Simulation summary

Crystal & System & Theory & Remark & Result \\
\hline
amorphous HfO2 with 6.7 OH/nm² & reaction O-H* + Mo(PhEt)2 → O-Mo(PhEt)(PhEt·H)* (Mo(PhEt)2 = bis(ethylbenzene)molybdenum), 10 Pa gas pressure, 1.19 nm² cell & transition-state theory on rev-vdW-DF2//r2SCAN+rVV10 & this method missed its lab check on sticking probabilities; a lower path may exist; crowded by its periodic images; one patch of a glass that a learned potential made; the product can fall back, so it assumes a further step that takes 1 s & log10 of the net rate per site in s⁻¹, ignoring competing reactions (150 °C) -8.5; log10 of the net rate per site in s⁻¹, ignoring competing reactions (250 °C) -9.9; log10 of the net rate per site in s⁻¹, ignoring competing reactions (350 °C) -10.8; log10 of the net rate per site in s⁻¹, ignoring competing reactions (450 °C) -11.5 \\
clean tungsten (110) surface & reaction [C4H9S]* + Hf(MeCp)2Me2 → Me* + [C4H9S]Hf(MeCp)2Me (Hf(MeCp)2Me2 = dimethylbis(methylcyclopentadienyl)hafnium) at a full inhibitor layer of butanethiol (bound by BuSH → C4H9S* + ½ H2; 6.1 per nm²), less one molecule per cell,, 10 Pa gas pressure, 1.48 nm² cell & transition-state theory on r2SCAN+rVV10 & not checked against measurements; from a constrained structure, not a true saddle; the final products' energy is unknown; the reference layer relaxed to a lower form; with estimated vibrations & log10 of the net rate per site in s⁻¹, ignoring competing reactions (150 °C) -59.8; log10 of the net rate per site in s⁻¹, ignoring competing reactions (250 °C) -49.0; log10 of the net rate per site in s⁻¹, ignoring competing reactions (350 °C) -41.6 \\